reaction Ru(EtCp)(dmpd)* → Ru(EtCp)* + dmpd* on Ru(0001) precovered with 7.5 O per nm², 1.59 nm² cell, dmpd: 2,4-dimethylpentadienyl; optB88-vdW//rev-vdW-DF2 (remark: the same calculation in rev-vdW-DF2 missed its lab check on clean surfaces' barriers; the path may rise further; only an estimate, as no saddle converged); activation barrier from the adsorbed reactant 2.26 eV; energy of the transition state relative to the gas-phase reactant 0.56 eV
reaction MoCp2Cl* → MoCp2* + Cl* on Mo(110); r²SCAN+rVV10//rev-vdW-DF2 (remark: the same calculation in rev-vdW-DF2 missed its lab check; the barrier may be far too high, as the path may not begin at the reactant's lowest pose); activation barrier from the adsorbed reactant 0.69 eV